α-cristobalite SiO2 (101) with silanol number α_OH = 4.9 nm⁻² (single silanols), surface O atom (bonded to Si, and to Ge of the adsorbate; 0.4 Å below the adsorbate-free surface's top heavy atom) beside the adsorbed product of the step Ge-O-H* + HfCl4 → Ge-O-HfCl3* + HCl (earlier: GeCl4 binds at O-H and loses Cl as HCl, then H2O replaces the grafted group's Cl with OH, releasing HCl (three times)), adsorbate coverage of 0.61 per nm² by r2SCAN on r2SCAN+rVV10 geometries (remark: the product may have lower forms) → ground-state q_Bader(O) -1.49 e, Bader charge on O in the core-hole state, including the charge of the hole -0.85 e
hydroxylated m-ZrO2(-111) at a bridging OH coverage of 4.5 nm⁻², surface O atom (bonded to 2 Zr, and to Si of the adsorbate; 0.3 Å below the adsorbate-free surface's top heavy atom) beside the adsorbed product of the step O-H* + SiMe3(NMe2) → O-SiMe3* + HNMe2, adsorbate coverage of 0.75 per nm² by r2SCAN on r2SCAN+rVV10 geometries (remark: the product may have lower forms) → ground-state q_Bader(O) -1.51 e, Bader charge on O in the core-hole state, including the charge of the hole -0.90 e
amorphous Al2O3 with 7.2 OH per nm², surface O atom (bonded to 2 H and Al; donating an H bond to O; level with the adsorbate-free surface's top heavy atom) beside reacted HCOOH (split into CHO2 (on Al) and H (on O)), coverage 0.90 per nm² by r2SCAN on r2SCAN+rVV10 geometries (remark: one small patch, and a learned potential made the glass; the surface is metastable, as it has a lower form; other products may be lower) → ground-state q_Bader(O) -1.36 e, Bader charge on O in the core-hole state, including the charge of the hole -0.81 e
Ru(0001)-(2×2) with 0.25 ML of O in hcp sites, surface O atom (bonded to 2 Ru, and to Hf of the adsorbate; 0.5 Å above the adsorbate-free surface's top heavy atom) beside intact adsorbed HfI4, adsorbate coverage of 0.99 per nm² by r2SCAN on r2SCAN+rVV10 geometries (remark: partly dissociated, with a bond stretched by over 18%; a bond of the surface opens) → ground-state q_Bader(O) -1.05 e, Bader charge on O in the core-hole state, including the charge of the hole -0.72 e